Simulation summary

r²SCAN gives hexagonal Al3PtNb2 (P63/mmc) a principal component of the electric field gradient at the niobium site of -2.35 ×10²¹ V/m², a η of the EFG at Nb of 0.00, a Nb quadrupolar coupling constant C_Q (absolute value) of 18.2 MHz, a highest zero-field quadrupole resonance frequency of the Nb nuclei of 3.03 MHz, a principal component of the electric field gradient at the aluminum site of -0.92 ×10²¹ V/m² and a η of the EFG at Al of 0.30.
r²SCAN gives tetragonal Pd2IrMgB (P4/mmm) a bulk modulus B of 180 GPa.
r²SCAN gives kojonenite (SnPd7Te2) a shortest Pd–Te distance of 2.68 Å, a NN Pd–Pd separation of 2.79 Å and a shortest Pd–Sn distance of 2.79 Å.
r²SCAN predicts that monoclinic copper phosphate (Cu3(PO4)2) (P21/c) has a total magnetic moment per atom of 0.08 Bohr magnetons per atom.
r2SCAN+rVV10 gives triclinic V2BaO2F8 (P-1) a C24 of 2.6 GPa, a C25 of -6.7 GPa, a C26 of 7.4 GPa, a C34 of 6.1 GPa, a C35 of 1.7 GPa and a C36 of -2.5 GPa.
r²SCAN predicts that monoclinic MgCuSbSe3 (P21/m) has a reflectivity for light of wavelength 450 nm of 46 %, a reflectivity for light of wavelength 550 nm of 43 %, a reflectivity for light of wavelength 633 nm of 38 % and a reflectivity for light of wavelength 650 nm of 37 %.
HSE06 gives rhombohedral KLuS2O8 (R-3) a calculated E_g (direct) of 7.85 eV and a calculated energy gap including spin-orbit interaction of 7.82 eV.
r²SCAN predicts that Ca2Ir4ZnP3 (P-4m2) has an ε_1 at 633 nm of 3.6 and an ε″(633 nm) of 20.
r²SCAN gives potassium nitrate-IV a conduction-band effective mass of 6.00 m_e.
r²SCAN gives hexagonal MnEuOS (P63mc) a hole effective mass in the ab plane of 38 m_e.
r²SCAN gives Remeika phase Sn13Rh4La3 a reflectance dip wavelength of 430 nm and a reflectance R(λ_dip) of 53 %.
r²SCAN gives orthorhombic YbLiSb (Pnma) a reflectivity for light of wavelength 450 nm of 39 %, a reflectivity for light of wavelength 550 nm of 34 %, a reflectivity for light of wavelength 633 nm of 31 % and a reflectivity for light of wavelength 650 nm of 30 %.
r²SCAN predicts that hexagonal Sc6YLa (P-6m2) has a CIE L* of 81, a CIELAB a* (+ red, − green) of -1, a yellowness (b*) of -2 and a C* (CIELAB color) of 3.
r²SCAN gives AgAlGeS4 (I-4) a bulk modulus B of 40 GPa.
r2SCAN+rVV10 predicts that BiMnSn2Se5 (Cmc21) has a Bi 6s PDOS at E_F (states/eV/Bi atom) of 0.053, a Bi 6p PDOS at E_F (states/eV/Bi atom) of 0.043, a Mn 3d PDOS at E_F (states/eV/Mn atom) of 0.37, a Sn 5s PDOS at E_F (states/eV/Sn atom) of 0.12, a Sn 5p PDOS at E_F (states/eV/Sn atom) of 0.078 and a Se 4p PDOS at E_F (states/eV/Se atom) of 0.40.
r²SCAN gives trigonal lithium strontium orthosilicate (Li2SrSiO4) (P3121) a C11 of 170 GPa, a C12 of 53.5 GPa, a C13 of 55.0 GPa, a C33 of 202 GPa, a C44 of 63.5 GPa and a C14 of 8.4 GPa.